Q: What does ωB97M-V/SMD//B3LYP-D4 give for the second transition state in the aqueous cleavage of the Si-O bond of Si(CH2OH)(OH)2-OSiH3 (a cluster model of a low-k film or a silane's monolayer) by HF (3 further explicit waters, etchant at 1 mol/L, associative path; at this point: 2 H transfers)?
A: The Wiberg bond index (WBI) for the Si-O bond to the departing group is 0.43, the IAO charge on the central Si atom is 1.80 e and the leaving O atom charge (IAO) is -0.92 e.

Q: What does ωB97M-V/SMD//B3LYP-D4 give for the first intermediate in the aqueous cleavage of the Si-O bond of Si(OSiH3)(OH)2-OH (a cluster model of SiO2) by water (3 further explicit waters, in pure water, associative path; at this point: adduct)?
A: The Wiberg bond index (WBI) for the Si-O bond to the departing group is 0.69, the IAO charge on the central Si atom is 1.88 e and the leaving O atom charge (IAO) is -0.88 e.

Q: What does ωB97M-V/SMD//B3LYP-D4 give for the third intermediate (INT3) in the aqueous HF cleavage of the Si-O bond of Si(OH)F2-OSiH3, a cluster model of SiO2 (1 further explicit water, etchant at 1 mol/L, associative path; at this point: adduct)?
A: The Wiberg bond index (WBI) for the Si-O bond to the departing group is 0.40, the IAO charge on the central Si atom is 2.04 e and the leaving O atom charge (IAO) is -0.85 e.

Task: estimate the ωB97M-V/SMD//B3LYP-D4 result for the third stable intermediate on the aqueous OH⁻ pathway for Si-O bond breaking in SiF3-OSiH3 as a cluster model of SiO2 (4 further explicit waters, etchant at 1 mol/L, associative path; at this point: adduct).
Answer: Wiberg bond index (WBI) for the Si-O bond to the departing group 0.47, IAO charge on the central Si atom 1.91 e and leaving O atom charge (IAO) -0.97 e

Q: What does ωB97M-V/SMD//B3LYP-D4 give for the third transition state in the aqueous cleavage of the Si-O bond of SiF3-OAl(OH)3⁻ (a cluster model of a silicate of Al) by HF2⁻ (3 further explicit waters, etchant at 1 mol/L, associative path; at this point: H transfer) (remark: continuum solvation is poor at so high a charge)?
A: The Wiberg bond index (WBI) for the Si-O bond to the departing group is 0.47, the IAO charge on the central Si atom is 1.98 e and the leaving O atom charge (IAO) is -0.89 e.

Task: estimate the ωB97M-V/SMD//B3LYP-D4 result for the intermediate in the aqueous cleavage of the Si-O bond of Si(OH)F2-OSiH3 (a cluster model of SiO2) by water (no further explicit waters, etchant at 1 mol/L, associative path; at this point: adduct).
Answer: Wiberg bond index (WBI) for the Si-O bond to the departing group 0.71, IAO charge on the central Si atom 2.00 e and leaving O atom charge (IAO) -1.03 e

Task: estimate the ωB97M-V/SMD//B3LYP-D4 result for the intermediate in the aqueous cleavage of the Si-O bond of Si(OH)2-O in the ring Si(OH)2O(SiH2O)2 (a cluster model of strained SiO2) by HF2⁻ with NH4⁺ (3 further explicit waters, etchant at 1 mol/L, its parts already together, associative path; at this point: adduct).
Answer: Wiberg bond index (WBI) for the Si-O bond to the departing group 0.67, IAO charge on the central Si atom 1.89 e, leaving O atom charge (IAO) -1.02 e and Wiberg bond index of the newly formed Si–F bond 0.44

Q: What does ωB97M-V/SMD//B3LYP-D4 give for the third transition state in the aqueous cleavage of the Si-O bond of SiF3-OSi(OH)3 (a cluster model of SiO2) by water (1 further explicit water, in pure water, associative path; at this point: H transfer) (remark: the vibrations don't confirm a saddle)?
A: The Wiberg bond index (WBI) for the Si-O bond to the departing group is 0.49, the IAO charge on the central Si atom is 2.02 e and the leaving O atom charge (IAO) is -0.97 e.